First-principles data

Q: What does r2SCAN+rVV10 give for the reaction W(CO)6 → W(CO)5* + CO (neutral ligand's displacement) on hydroxylated α-Al2O3(0001), with 15.3 bridging OH per nm² (1.37 nm² cell)?
A: The W-O bond length of the newly formed bond in the product is 2.36 angstrom.